| compound | case | method | lowest Hirshfeld spin population on one carbonyl ligand | highest Hirshfeld spin population on one carbonyl ligand |
|---|---|---|---|---|
| gaseous IrCp(CO)2⁻ | doublet, anion of: dicarbonyl(cyclopentadienyl)iridium | ωB97X-D3(BJ) | 0.17 | 0.25 |
| gaseous MnCl(CO)5⁻ | doublet, anion of: pentacarbonylchloromanganese | ωB97X-D3(BJ) | 0.00 | 0.07 |